| Crystal | Symmetry | Case | Functional | Remark | Result |
|---|---|---|---|---|---|
| Ti2PbO5 | Pmmn | P = 3 GPa | DFT-PBEsol | without LO-TO splitting | highest Γ-point phonon frequency 765 cm-1 |
| InRbO2 | R-3m | - | DFT-PBEsol | - | directionally averaged long-wavelength refractive index 2.030; signed birefringence (n_ε − n_ω) -0.137 |
| ScRhNiCu | F-43m | - | WC | doubtful: the average over energy may be far from the value at the Fermi level itself, and can even change the other way | density of states N(E) averaged over approximately E_F ± 0.2 eV 0.633 states/eV per atom |
| Hf4BN | Cmmm | - | rSCAN | doubtful: it includes the strain energy of another functional's geometry | formation enthalpy -0.9 eV atom⁻¹ |